Calculated properties

three-step thermal ALD of NiAl with NiCl2, AlI3 and H2 pulses, in that order, on Al-terminated NiAl(100), doses: 10 Pa for 2 s then 100 Pa for 10 s then 100 Pa for 10 s, with 5 s purges
functional: a mean-field microkinetic model on rev-vdW-DF2 (worse than guessing on published processes)
remark: this model missed its lab check; growth may be false or begin too cold, as the functionals may put it too far downhill; growth from the precursor alone may be false; by-products leave only because the model's crowding weakens their binding; self-limited growth, off the film's composition; growth may be false, as a reactant would probably just condense
net Al growth per cycle (100 °C): 0.00 atoms/nm²
net Ni growth per cycle (100 °C): 3.1 atoms/nm²
net Al growth per cycle (200 °C): 0.00 atoms/nm²
net Ni growth per cycle (200 °C): 0.50 atoms/nm²

thermal ALD of CuAl2 on Al/Cu-terminated θ-CuAl2(101) from [CuCl]3, then AlI3, then H2, doses: 10 Pa for 2 s then 100 Pa for 10 s then 100 Pa for 10 s, with 5 s purges
functional: a mean-field microkinetic model on RPBE//rev-vdW-DF2 (worse than guessing on published processes)
remark: this model missed its lab check; growth may be false or begin too cold, as the functionals may put it too far downhill; growth from the precursor alone may be false; saturation is unsure, as dense layers rebuild the surface; no growth of CuAl2
net Al growth per cycle (100 °C): 0.00 atoms/nm²
net Cu growth per cycle (100 °C): 0.00 atoms/nm²